According to r2SCAN+U, the (001) surface of monoclinic CrGa2MoO6 (C2/c, monoclinic) (terminated by 3 O, with Ga beneath, from the bulk band edges) has an ionization potential of 5.8 eV.
At the r²SCAN level, the (01-12) surface of Cu4SnP10 (R3m) (ending in half a plane of CuP2 over Cu2P2, from the bulk band edges) shows an ionization potential of 5.5 eV.
At the r2SCAN+rVV10 level, the (001) surface of tetragonal ordered Mg0.25Hg0.5Cd0.25Te (I-42m, tetragonal) (terminated by half a plane of Hg, with 2 Te beneath, from the bulk band edges) shows an ionization potential of 5.3 eV.
According to HSE06, the (010) surface of monoclinic CuF4Na2 (P2_1/c, monoclinic) (F-terminated, with Na beneath, from the bulk band edges) has an ionization potential of 7.3 eV.